First-principles data

DFT (r2SCAN) run on Pb16PdZr12Ti3O48 (P1, triclinic) (remark: with spin-orbit coupling) finished: formation energy with respect to competing phases = 52 meV/atom